We ran binary-encounter-Bethe (BEB) theory on G0W0 levels//ωB97X-D3(BJ) on gaseous C(OH) (name: hydroxocarbon) (remark: not checked against measurements) and found that its total electron-impact ionization cross section at 70 eV is 3.83 Å², its total electron-impact ionization cross section at 100 eV is 3.84 Å², its total electron-impact ionization cross section at 200 eV is 3.19 Å², its total electron-impact ionization cross section at 500 eV is 1.95 Å² and its total electron-impact ionization cross section at 1000 eV is 1.20 Å².

We ran binary-encounter-Bethe (BEB) theory on G0W0 levels//ωB97X-D3(BJ) on gaseous C2HCl3 (name: trichloroethylene) (remark: not checked against measurements) and found that its total electron-impact ionization cross section at 70 eV is 14.1 Å², its total electron-impact ionization cross section at 100 eV is 13.6 Å², its total electron-impact ionization cross section at 200 eV is 10.6 Å², its total electron-impact ionization cross section at 500 eV is 6.08 Å² and its total electron-impact ionization cross section at 1000 eV is 3.65 Å².

When gaseous CrO2H(NMe2) (name: (dimethylamido)hydridodioxochromium) is calculated with binary-encounter-Bethe (BEB) theory on Hartree-Fock orbitals with an ωB97M-V threshold (remark: not checked against measurements; its ionization threshold is unsure), the total electron-impact ionization cross section at 70 eV is 12.5 Å², the total electron-impact ionization cross section at 100 eV is 12.7 Å², the total electron-impact ionization cross section at 200 eV is 10.8 Å², the total electron-impact ionization cross section at 500 eV is 6.70 Å² and the total electron-impact ionization cross section at 1000 eV is 4.16 Å².

When gaseous Ti(allyl)Cl3 (name: (allyl)trichlorotitanium) is calculated with binary-encounter-Bethe (BEB) theory on G0W0 levels//ωB97X-D3(BJ) (remark: not checked against measurements), the total electron-impact ionization cross section at 70 eV is 21.7 Å², the total electron-impact ionization cross section at 100 eV is 20.9 Å², the total electron-impact ionization cross section at 200 eV is 16.4 Å², the total electron-impact ionization cross section at 500 eV is 9.48 Å² and the total electron-impact ionization cross section at 1000 eV is 5.72 Å².

We ran binary-encounter-Bethe (BEB) theory on G0W0 levels//ωB97X-D3(BJ) on gaseous BBr3(NCMe) (name: (acetonitrile)tribromoboron) (remark: not checked against measurements) and found that its total electron-impact ionization cross section at 70 eV is 22.1 Å², its total electron-impact ionization cross section at 100 eV is 20.8 Å², its total electron-impact ionization cross section at 200 eV is 15.7 Å², its total electron-impact ionization cross section at 500 eV is 8.88 Å² and its total electron-impact ionization cross section at 1000 eV is 5.30 Å².

When gaseous SnMe2I2 (name: diiododimethyltin) is calculated with binary-encounter-Bethe (BEB) theory on G0W0 levels//ωB97X-D3(BJ) (remark: not checked against measurements), the total electron-impact ionization cross section at 70 eV is 21.4 Å², the total electron-impact ionization cross section at 100 eV is 19.7 Å², the total electron-impact ionization cross section at 200 eV is 14.4 Å², the total electron-impact ionization cross section at 500 eV is 7.97 Å² and the total electron-impact ionization cross section at 1000 eV is 4.71 Å².

When gaseous MoOBr2 (name: dibromooxomolybdenum) is calculated with binary-encounter-Bethe (BEB) theory on G0W0 levels//ωB97X-D3(BJ) (remark: not checked against measurements), the total electron-impact ionization cross section at 70 eV is 14.5 Å², the total electron-impact ionization cross section at 100 eV is 13.9 Å², the total electron-impact ionization cross section at 200 eV is 10.8 Å², the total electron-impact ionization cross section at 500 eV is 6.30 Å² and the total electron-impact ionization cross section at 1000 eV is 3.80 Å².

When gaseous GeH2Me (name: dihydrido(methyl)germanium) is calculated with binary-encounter-Bethe (BEB) theory on G0W0 levels//ωB97X-D3(BJ) (remark: not checked against measurements), the total electron-impact ionization cross section at 70 eV is 7.96 Å², the total electron-impact ionization cross section at 100 eV is 7.41 Å², the total electron-impact ionization cross section at 200 eV is 5.51 Å², the total electron-impact ionization cross section at 500 eV is 3.08 Å² and the total electron-impact ionization cross section at 1000 eV is 1.83 Å².

When gaseous Ir(CO)2 (name: dicarbonyliridium) is calculated with binary-encounter-Bethe (BEB) theory on G0W0 levels//ωB97X-D3(BJ) (remark: not checked against measurements), the total electron-impact ionization cross section at 70 eV is 13.2 Å², the total electron-impact ionization cross section at 100 eV is 13.0 Å², the total electron-impact ionization cross section at 200 eV is 10.7 Å², the total electron-impact ionization cross section at 500 eV is 6.49 Å² and the total electron-impact ionization cross section at 1000 eV is 3.99 Å².

We ran binary-encounter-Bethe (BEB) theory on G0W0 levels//ωB97X-D3(BJ) on gaseous Si(SH)2 (name: bis(sulfanyl)silicon) (remark: not checked against measurements) and found that its total electron-impact ionization cross section at 70 eV is 12.2 Å², its total electron-impact ionization cross section at 100 eV is 11.2 Å², its total electron-impact ionization cross section at 200 eV is 8.20 Å², its total electron-impact ionization cross section at 500 eV is 4.51 Å² and its total electron-impact ionization cross section at 1000 eV is 2.66 Å².

We ran binary-encounter-Bethe (BEB) theory on G0W0 levels//ωB97X-D3(BJ) on gaseous MoH3 (name: molybdenum trihydride) (remark: not checked against measurements) and found that its total electron-impact ionization cross section at 70 eV is 7.73 Å², its total electron-impact ionization cross section at 100 eV is 7.31 Å², its total electron-impact ionization cross section at 200 eV is 5.62 Å², its total electron-impact ionization cross section at 500 eV is 3.24 Å² and its total electron-impact ionization cross section at 1000 eV is 1.95 Å².

When gaseous PhCN (name: benzonitrile) is calculated with binary-encounter-Bethe (BEB) theory on G0W0 levels//ωB97X-D3(BJ) (remark: not checked against measurements), the total electron-impact ionization cross section at 70 eV is 16.2 Å², the total electron-impact ionization cross section at 100 eV is 15.8 Å², the total electron-impact ionization cross section at 200 eV is 12.7 Å², the total electron-impact ionization cross section at 500 eV is 7.48 Å² and the total electron-impact ionization cross section at 1000 eV is 4.55 Å².

We ran binary-encounter-Bethe (BEB) theory on G0W0 levels//ωB97X-D3(BJ) on gaseous InH2(SMe) (name: dihydrido(methanethiolato)indium) (remark: not checked against measurements) and found that its total electron-impact ionization cross section at 70 eV is 12.6 Å², its total electron-impact ionization cross section at 100 eV is 12.0 Å², its total electron-impact ionization cross section at 200 eV is 9.40 Å², its total electron-impact ionization cross section at 500 eV is 5.54 Å² and its total electron-impact ionization cross section at 1000 eV is 3.38 Å².

We ran binary-encounter-Bethe (BEB) theory on G0W0 levels//ωB97X-D3(BJ) on gaseous In(SH) (name: (sulfanyl)indium) (remark: not checked against measurements) and found that its total electron-impact ionization cross section at 70 eV is 9.35 Å², its total electron-impact ionization cross section at 100 eV is 8.79 Å², its total electron-impact ionization cross section at 200 eV is 6.81 Å², its total electron-impact ionization cross section at 500 eV is 4.02 Å² and its total electron-impact ionization cross section at 1000 eV is 2.46 Å².

We ran binary-encounter-Bethe (BEB) theory on G0W0 levels//ωB97X-D3(BJ) on gaseous chd (name: 1,3-cyclohexadiene) (remark: not checked against measurements) and found that its total electron-impact ionization cross section at 70 eV is 15.4 Å², its total electron-impact ionization cross section at 100 eV is 14.9 Å², its total electron-impact ionization cross section at 200 eV is 11.7 Å², its total electron-impact ionization cross section at 500 eV is 6.78 Å² and its total electron-impact ionization cross section at 1000 eV is 4.09 Å².

We ran binary-encounter-Bethe (BEB) theory on G0W0 levels//ωB97X-D3(BJ) on gaseous MoCl5(OMe2) (name: pentachloro(dimethyl ether)molybdenum) (remark: not checked against measurements) and found that its total electron-impact ionization cross section at 70 eV is 30.6 Å², its total electron-impact ionization cross section at 100 eV is 29.5 Å², its total electron-impact ionization cross section at 200 eV is 23.1 Å², its total electron-impact ionization cross section at 500 eV is 13.4 Å² and its total electron-impact ionization cross section at 1000 eV is 8.05 Å².